Simulation summary

1. clean (110)-oriented GaAs surface, reaction Si2H6(g) → SiH3* + SiH3* (dissociative adsorption; SiH3 goes to the Ga atom and SiH3 to the As atom) at two bonded surface atoms (bare Ga and bare As), 1.35 nm² surface cell: r2SCAN+rVV10 product-state bond length of the newly formed Si–Ga bond 2.40 Å, product-state bond length of the newly formed Si–As bond 2.34 Å